Simulation summary

crystal; symmetry; system; theory; remark; result
SiH4 on defective single-layer MoS2 (unsupported), with 1 in 16 S sites of the top S layer vacant; -; not dissociated, surface concentration 0.72E14 cm-2; r2SCAN+rVV10; -; "surface deformation energy 0.00 eV; distortion energy of the adsorbate, E_dist,ads 0.00 eV; interaction energy between the deformed adsorbate and the deformed surface -0.18 eV; E_c^nl contribution to E_ads -0.13 eV; ΔZPVE upon adsorption 0.03 eV; harmonic wavenumber of the highest-frequency adsorbate mode 2230 cm⁻¹"
amorphous HfO2 with 6.7 OH per nm², carrying the product of MoOCl4 → MoOCl3* + Cl*; -; H2 adsorbed, 1.19 nm² cell; r2SCAN+rVV10; "one patch of a glass that a learned potential made; the precursor's own reaction is doubtful; the reference surface relaxed to a lower form"; "closest approach of the molecule's H to any surface O atom 2.88 Å; adsorbate net charge from Bader analysis 0.00 e"
the transition state of the gas-phase reaction HfCpCl3 + cyclo[CH2SiH2CH2SiH2] → Hf(CH2SiH2CH2SiH2(cyclo[CHCHCHCHCH]))Cl3; -; "singlet path; second reactant: a molecular model of a carbosilane ring of two Si; surface modeled: a low-k organosilicate"; ωB97X-D3(BJ); another of the model's groups binds in the highest saddle, which may lie too low; "interatomic distance R(Hf-C) of the cleaving bond 2.44 Å; Mayer bond order (MBO) of the Hf–C bond being broken 0.80; interatomic distance R(Si-C) of the cleaving bond 2.08 Å; Mayer bond order (MBO) of the Si–C bond being broken 0.67; forming Hf–C bond length 2.44 Å; Hf–C Mayer bond order (forming bond) 0.46"
decomposition of surface-bound CH3CH2OH to surface-bound CH2CH2OH and H on Mo(110) with 5.3 coadsorbed Br atoms per nm²; -; slab area 1.12 × 10⁻¹⁴ cm² per cell; r2SCAN+rVV10//rev-vdW-DF2; "the same calculation in rev-vdW-DF2 missed its lab check on clean surfaces' barriers; the layer rearranges into a higher form than its reference, and a lower one may exist"; "E_TS − E_IS, with the adsorbed reactant as initial state 1.01 eV; reverse E_a relative to isolated adsorbed products 1.12 eV"
fluorite CeO2; -; sodium in an interstitial position, chemical potentials referenced to the elemental phases; rev-vdW-DF2 with HSE06 band edges; "a lower state may be missing; not checked against measurements"; "formation energy for E_F in the middle of the band gap -0.12 eV; equilibrium charge state for a mid-gap Fermi level 1 e"
pseudomorphic Nb film on Pd(111); -; θ = 1 ML; r2SCAN+rVV10; the slab's magnetism may be an artefact; "electron work function 5.06 eV; minimum interatomic distance between the first monolayer and substrate Pd 2.75 Å; QTAIM (Bader) charge per atom of the first layer 0.38 e; top-layer spin magnetic moment per atom (Hirshfeld, absolute value) 0.18 μ_B; d-band center of the top layer relative to the Fermi level 0.81 eV"
amorphous 1:4:1 indium-gallium-zinc oxide; -; "O atom (neighbours Ga at 1.83 Å (which has 4 O), Zn at 1.97 Å (6 O), In at 2.08 Å (4 O); 3.33 Å from the defect) at an O vacancy (charge +1; the missing O was bonded to 1 In, 1 Ga and 1 Zn; nearest metals In at 2.0 Å, Ga at 2.1 Å, Zn at 2.2 Å, Ga at 3.3 Å and Ga at 3.7 Å)"; HSE06 on r2SCAN geometries; "not checked against measurements; a learned potential made the glass; this form is never the stable one in HSE06"; "oxygen-17 isotropic hyperfine coupling (HFC) -46.0 MHz; oxygen-17 principal hyperfine parameter A of smallest magnitude -36.5 MHz; ¹⁷O hyperfine principal value (intermediate in magnitude) -36.9 MHz; largest-magnitude principal value of the ¹⁷O hyperfine tensor -64.6 MHz"
Cu; Fm-3m; constant hydrostatic P = −2 GPa, tension ∥ [111], other σ_ij relaxed, σ and ε referenced to the state under P alone; r2SCAN meta-GGA; past the first instability in r2SCAN; "true stress in tension at 22.5% strain 22.2 GPa; true stress in tension at 25% strain 21.8 GPa; true stress in tension at 27.5% strain 21.3 GPa"